Calculated properties

## Sr$_2$BaTe$_3$ in Immm
r²SCAN+rVV10 shifted to the HSE06 gap results
theoretical optical absorption onset relative to E$_g$: 0.54 eV
lowest photon energy with direct absorption coefficient α$_{dir}$ ≥ 10 μm⁻¹: 3.18 eV
direct absorption coefficient at 589 nm: 0.00 per μm
ideal solar cell efficiency for a 0.5 μm thick absorber with direct absorption only: 4.4 %

## NpIn$_2$TlO$_8$ in Cmmm
r²SCAN shifted to the HSE06 gap + SOC results
theoretical optical absorption onset relative to E$_g$: 0.24 eV
lowest photon energy with direct absorption coefficient α$_{dir}$ ≥ 10 μm⁻¹: 3.88 eV
direct absorption coefficient at 589 nm: 0.00 per μm
ideal solar cell efficiency for a 0.5 μm thick absorber with direct absorption only: 11.9 %

## C$_{18}$H$_{12}$ClN$_2$O$_2$Rh in P-1
r²SCAN+rVV10 shifted to the HSE06 gap results
theoretical optical absorption onset relative to E$_g$: 0.02 eV
lowest photon energy with direct absorption coefficient α$_{dir}$ ≥ 10 μm⁻¹: 2.72 eV
direct absorption coefficient at 589 nm: 0.00 per μm
ideal solar cell efficiency for a 0.5 μm thick absorber with direct absorption only: 8.4 %

## Ba$_4$N$_2$IBr in R-3m
r²SCAN+rVV10 shifted to the HSE06 gap results
theoretical optical absorption onset relative to E$_g$: 0.52 eV
lowest photon energy with direct absorption coefficient α$_{dir}$ ≥ 10 μm⁻¹: 2.95 eV
direct absorption coefficient at 589 nm: 0.18 per μm
ideal solar cell efficiency for a 0.5 μm thick absorber with direct absorption only: 12.7 %

## HgMgLiF$_6$ in C2/c
r²SCAN shifted to the HSE06 gap results
theoretical optical absorption onset relative to E$_g$: 0.01 eV
lowest photon energy with direct absorption coefficient α$_{dir}$ ≥ 10 μm⁻¹: 1.59 eV
direct absorption coefficient at 589 nm: 34 per μm
ideal solar cell efficiency for a 0.5 μm thick absorber with direct absorption only: 30.5 %

## Sn$_2$Na$_2$KBr$_7$ in Imm2
r²SCAN+rVV10 shifted to the HSE06 gap results
theoretical optical absorption onset relative to E$_g$: 0.00 eV
lowest photon energy with direct absorption coefficient α$_{dir}$ ≥ 10 μm⁻¹: 2.29 eV
direct absorption coefficient at 589 nm: 7.0 per μm
ideal solar cell efficiency for a 0.5 μm thick absorber with direct absorption only: 31.6 %

## SnAl$_2$S$_4$ in Cccm
r²SCAN shifted to the HSE06 gap results
theoretical optical absorption onset relative to E$_g$: 0.43 eV
lowest photon energy with direct absorption coefficient α$_{dir}$ ≥ 10 μm⁻¹: 3.32 eV
direct absorption coefficient at 589 nm: 0.00 per μm
ideal solar cell efficiency for a 0.5 μm thick absorber with direct absorption only: 3.4 %

## CuBaSi$_2$P$_3$ in P2$_1$/m
r²SCAN shifted to the HSE06 gap results
theoretical optical absorption onset relative to E$_g$: 0.95 eV
lowest photon energy with direct absorption coefficient α$_{dir}$ ≥ 10 μm⁻¹: 2.67 eV
direct absorption coefficient at 589 nm: 1.1 per μm
ideal solar cell efficiency for a 0.5 μm thick absorber with direct absorption only: 9.8 %

## ZnPbRb$_2$O$_4$ in I-4
r²SCAN shifted to the HSE06 gap results
theoretical optical absorption onset relative to E$_g$: 0.03 eV
lowest photon energy with direct absorption coefficient α$_{dir}$ ≥ 10 μm⁻¹: 2.98 eV
direct absorption coefficient at 589 nm: 0.00 per μm
ideal solar cell efficiency for a 0.5 μm thick absorber with direct absorption only: 15.8 %

## Ag$_6$Se$_2$S in P4$_2$/mnm
r²SCAN shifted to the HSE06 gap results
theoretical optical absorption onset relative to E$_g$: 0.42 eV
lowest photon energy with direct absorption coefficient α$_{dir}$ ≥ 10 μm⁻¹: 1.83 eV
direct absorption coefficient at 589 nm: 19 per μm
ideal solar cell efficiency for a 0.5 μm thick absorber with direct absorption only: 19.4 %

## CsMn4As3 in P4/mmm
r²SCAN shifted to the HSE06 gap results
theoretical optical absorption onset relative to E$_g$: 0.01 eV
lowest photon energy with direct absorption coefficient α$_{dir}$ ≥ 10 μm⁻¹: 2.00 eV
direct absorption coefficient at 589 nm: 15 per μm
ideal solar cell efficiency for a 0.5 μm thick absorber with direct absorption only: 32.3 %

## CsYBeTe3 in Cmcm
r²SCAN+rVV10 shifted to the HSE06 gap results
theoretical optical absorption onset relative to E$_g$: 0.13 eV
lowest photon energy with direct absorption coefficient α$_{dir}$ ≥ 10 μm⁻¹: 3.25 eV
direct absorption coefficient at 589 nm: 0.55 per μm
ideal solar cell efficiency for a 0.5 μm thick absorber with direct absorption only: 17.8 %

## IrTaS$_4$ in Pmn2$_1$
r²SCAN+rVV10 shifted to the HSE06 gap results
theoretical optical absorption onset relative to E$_g$: 0.09 eV
lowest photon energy with direct absorption coefficient α$_{dir}$ ≥ 10 μm⁻¹: 1.63 eV
direct absorption coefficient at 589 nm: 8.1 per μm
ideal solar cell efficiency for a 0.5 μm thick absorber with direct absorption only: 28.8 %

## KPbVBr6 in P-31c
r²SCAN+U+rVV10 shifted to the HSE06 gap results
theoretical optical absorption onset relative to E$_g$: 0.00 eV
lowest photon energy with direct absorption coefficient α$_{dir}$ ≥ 10 μm⁻¹: 2.30 eV
direct absorption coefficient at 589 nm: 0.00 per μm
ideal solar cell efficiency for a 0.5 μm thick absorber with direct absorption only: 15.7 %

## UMnNa$_2$N$_4$ in P2/m
r²SCAN shifted to the HSE06 gap results
theoretical optical absorption onset relative to E$_g$: 0.37 eV
lowest photon energy with direct absorption coefficient α$_{dir}$ ≥ 10 μm⁻¹: 2.23 eV
direct absorption coefficient at 589 nm: 4.4 per μm
ideal solar cell efficiency for a 0.5 μm thick absorber with direct absorption only: 21.9 %

## KEuAsO4 in P21/m
r²SCAN shifted to the HSE06 gap results
theoretical optical absorption onset relative to E$_g$: 0.23 eV
lowest photon energy with direct absorption coefficient α$_{dir}$ ≥ 10 μm⁻¹: 4.14 eV
direct absorption coefficient at 589 nm: 0.69 per μm
ideal solar cell efficiency for a 0.5 μm thick absorber with direct absorption only: 18.4 %

## ZnSr$_2$SbAs in Cmc2$_1$
r²SCAN+rVV10 shifted to the HSE06 gap results
theoretical optical absorption onset relative to E$_g$: 0.30 eV
lowest photon energy with direct absorption coefficient α$_{dir}$ ≥ 10 μm⁻¹: 2.17 eV
direct absorption coefficient at 589 nm: 9.4 per μm
ideal solar cell efficiency for a 0.5 μm thick absorber with direct absorption only: 20.5 %

## NiTiBaAs$_2$ in I-4m2
r²SCAN shifted to the HSE06 gap results
theoretical optical absorption onset relative to E$_g$: 0.04 eV
lowest photon energy with direct absorption coefficient α$_{dir}$ ≥ 10 μm⁻¹: 0.81 eV
direct absorption coefficient at 589 nm: 35 per μm
ideal solar cell efficiency for a 0.5 μm thick absorber with direct absorption only: 8.8 %

## ordered Ba$_{0.8}$Sr$_{0.2}$Te in R-3m
r²SCAN+rVV10 shifted to the HSE06 gap results
theoretical optical absorption onset relative to E$_g$: 0.48 eV
lowest photon energy with direct absorption coefficient α$_{dir}$ ≥ 10 μm⁻¹: 2.93 eV
direct absorption coefficient at 589 nm: 0.00 per μm
ideal solar cell efficiency for a 0.5 μm thick absorber with direct absorption only: 6.0 %

## Na2ZnMnO4 in P2/m
r²SCAN+U shifted to the HSE06 gap results
theoretical optical absorption onset relative to E$_g$: 0.77 eV
lowest photon energy with direct absorption coefficient α$_{dir}$ ≥ 10 μm⁻¹: 3.98 eV
direct absorption coefficient at 589 nm: 0.00 per μm
ideal solar cell efficiency for a 0.5 μm thick absorber with direct absorption only: 3.4 %

## Ti$_2$MgO$_4$ in P1
r²SCAN+U shifted to the HSE06 gap results
theoretical optical absorption onset relative to E$_g$: 0.22 eV
lowest photon energy with direct absorption coefficient α$_{dir}$ ≥ 10 μm⁻¹: 2.51 eV
direct absorption coefficient at 589 nm: 0.00 per μm
ideal solar cell efficiency for a 0.5 μm thick absorber with direct absorption only: 14.5 %

## Ta$_3$SeBr$_6$Cl in P3m1
r²SCAN+rVV10 shifted to the HSE06 gap results
theoretical optical absorption onset relative to E$_g$: 0.00 eV
lowest photon energy with direct absorption coefficient α$_{dir}$ ≥ 10 μm⁻¹: 1.86 eV
direct absorption coefficient at 589 nm: 4.9 per μm
ideal solar cell efficiency for a 0.5 μm thick absorber with direct absorption only: 29.7 %

## Rb3PaPu3Se8 in R-3m
r²SCAN+rVV10 shifted to the HSE06 gap results
theoretical optical absorption onset relative to E$_g$: 0.00 eV
lowest photon energy with direct absorption coefficient α$_{dir}$ ≥ 10 μm⁻¹: 2.12 eV
direct absorption coefficient at 589 nm: 8.5 per μm
ideal solar cell efficiency for a 0.5 μm thick absorber with direct absorption only: 20.2 %

## TaNbP$_3$O$_{12}$ in R3c
r²SCAN shifted to the HSE06 gap results
theoretical optical absorption onset relative to E$_g$: 0.19 eV
lowest photon energy with direct absorption coefficient α$_{dir}$ ≥ 10 μm⁻¹: 2.22 eV
direct absorption coefficient at 589 nm: 4.9 per μm
ideal solar cell efficiency for a 0.5 μm thick absorber with direct absorption only: 20.6 %

## C$_{16}$H$_{11}$OCl in P1
r²SCAN+rVV10 shifted to the HSE06 gap results
theoretical optical absorption onset relative to E$_g$: 0.00 eV
lowest photon energy with direct absorption coefficient α$_{dir}$ ≥ 10 μm⁻¹: 3.06 eV
direct absorption coefficient at 589 nm: 0.00 per μm
ideal solar cell efficiency for a 0.5 μm thick absorber with direct absorption only: 4.3 %

## InMn$_2$CuSe$_4$ in I-42m
r²SCAN+rVV10 shifted to the HSE06 gap results
theoretical optical absorption onset relative to E$_g$: 0.02 eV
lowest photon energy with direct absorption coefficient α$_{dir}$ ≥ 10 μm⁻¹: 2.65 eV
direct absorption coefficient at 589 nm: 3.4 per μm
ideal solar cell efficiency for a 0.5 μm thick absorber with direct absorption only: 23.0 %

## NpPb$_2$SrO$_8$ in Cmmm
r²SCAN shifted to the HSE06 gap results
theoretical optical absorption onset relative to E$_g$: 0.43 eV
lowest photon energy with direct absorption coefficient α$_{dir}$ ≥ 10 μm⁻¹: 3.66 eV
direct absorption coefficient at 589 nm: 0.00 per μm
ideal solar cell efficiency for a 0.5 μm thick absorber with direct absorption only: 9.2 %

## PaYCa$_2$Sb$_4$ in P2/m
r²SCAN shifted to the HSE06 gap + SOC results
theoretical optical absorption onset relative to E$_g$: 0.31 eV
lowest photon energy with direct absorption coefficient α$_{dir}$ ≥ 10 μm⁻¹: 1.08 eV
direct absorption coefficient at 589 nm: 44 per μm
ideal solar cell efficiency for a 0.5 μm thick absorber with direct absorption only: 3.7 %

## La$_6$Ge$_3$Se$_{14}$ in P3
r²SCAN+rVV10 shifted to the HSE06 gap results
theoretical optical absorption onset relative to E$_g$: 0.13 eV
lowest photon energy with direct absorption coefficient α$_{dir}$ ≥ 10 μm⁻¹: 2.77 eV
direct absorption coefficient at 589 nm: 1.9 per μm
ideal solar cell efficiency for a 0.5 μm thick absorber with direct absorption only: 20.7 %

## ErKTe$_4$ in P4/nbm
r²SCAN+rVV10 shifted to the HSE06 gap results
remark: 4f levels left out
theoretical optical absorption onset relative to E$_g$: 1.26 eV
lowest photon energy with direct absorption coefficient α$_{dir}$ ≥ 10 μm⁻¹: 1.95 eV
direct absorption coefficient at 589 nm: 15 per μm
ideal solar cell efficiency for a 0.5 μm thick absorber with direct absorption only: 5.2 %

## Sn$_2$Rb$_2$SeS$_2$ in C2/m
r²SCAN+rVV10 shifted to the HSE06 gap results
theoretical optical absorption onset relative to E$_g$: 0.23 eV
lowest photon energy with direct absorption coefficient α$_{dir}$ ≥ 10 μm⁻¹: 1.82 eV
direct absorption coefficient at 589 nm: 18 per μm
ideal solar cell efficiency for a 0.5 μm thick absorber with direct absorption only: 23.0 %

## AmLi$_5$O$_6$ in C2/m
r²SCAN shifted to the HSE06 gap results
theoretical optical absorption onset relative to E$_g$: 0.19 eV
lowest photon energy with direct absorption coefficient α$_{dir}$ ≥ 10 μm⁻¹: 3.10 eV
direct absorption coefficient at 589 nm: 0.57 per μm
ideal solar cell efficiency for a 0.5 μm thick absorber with direct absorption only: 15.3 %